Simulation summary

r2SCAN with HSE06 band edges run on anhydrous magnesium sulfate (MgSO4) [Cmcm, no. 63], Vac_Mg defect (remark: further charges may be stable) finished: PL FWHM (300 K, electron capture, initial charge -1) = 1.00 eV
r²SCAN run on ZB gallium monoarsenide, nearest-neighbor Te_As–Si_As pair finished: E_bind (positive = bound) for Si_As (q = -1) + Te_As (q = +1) ⇌ (Si_As-Te_As) (q = 0) = 0.29 eV
r2SCAN+U+rVV10 run on nickel(IV) oxide (NiO2) [P6_3mc, no. 186] finished: computed direct band gap = 1.73 eV
r2SCAN+rVV10 with HSE06 band edges run on ordered ZrSe0.5S1.5 [C2/m, no. 12], Vac_S defect, site 4i at 0.37 0 0.05, in the growth that favours it most (remark: further charges may be stable) finished: E_form (E_F at midgap) = 0.89 eV
r2SCAN with HSE06 band edges run on AlSnSbO6 [P-31c], N on O's site (remark: further charges may be stable) finished: zero-phonon line for hole capture in charge state -1 = 3.03 eV, reorganization energy for hole capture by the q = -1 defect = 1.04 eV, mean phonon energy E_ph for capture of a hole by the -1 charge state = 61 meV, Huang–Rhys factor S (lower bound, hole capture, q = -1) = 17.0, classical barrier for nonradiative hole capture in charge state -1 = 0.96 eV, vertical emission energy for radiative hole capture by the -1 state = 2.00 eV
r²SCAN run on V2MoFe intermetallic [Fm-3m, no. 225], (100) surface, outermost layer 2 V, subsurface MoFe finished: work function Φ = 3.55 eV
r2SCAN+rVV10 with HSE06 band edges run on Janus SnSeS, N_Se defect finished: transition level ε(-/0) measured from the VBM = 0.87 eV, transition level ε(-/0) measured down from the CBM = 0.75 eV
r2SCAN with HSE06 band edges run on SrCuSeF [P4/nmm], interstitial H finished: photoluminescence linewidth at 300 K for recombination of a valence-band hole with the defect in charge state -1 = 0.46 eV
r2SCAN with HSE06 band edges run on rutile (titanium(IV) oxide), Sc_Ti defect, in the growth that favours it most (remark: further charges may be stable) finished: E_form (E_F at midgap) = 0.40 eV
r2SCAN with HSE06 band edges run on ordered Ga0.5Al1.5O3 [P-1, no. 2], Vac_O defect, site 2i at 0.12 0.83 0.67, in the growth that favours it most (remark: further charges may be stable) finished: formation energy in the +2 charge state with the Fermi level at the valence band maximum = -3.49 eV, formation energy in the +1 charge state with the Fermi level at the valence band maximum = -0.65 eV, formation energy in the 0 charge state with the Fermi level at the valence band maximum = 2.08 eV
r²SCAN run on manganese tin sulfide Mn2SnS4 [Cmmm, no. 65], (201) surface, outermost layer Mn2SnS4, subsurface Mn2SnS4, from the bulk band edges finished: electron affinity χ = 4.89 eV
r²SCAN run on 4H-carborundum, nearest-neighbor C_i–P_C pair finished: E_bind (positive = bound) for P_C (q = +1) + C_i (q = +1) ⇌ (P_C-C_i) (q = +2) = -0.33 eV, E_bind (positive = bound) for P_C (q = +1) + C_i (q = 0) ⇌ (P_C-C_i) (q = +1) = -0.04 eV, E_bind (positive = bound) for P_C (q = +1) + C_i (q = -2) ⇌ (P_C-C_i) (q = -1) = 1.00 eV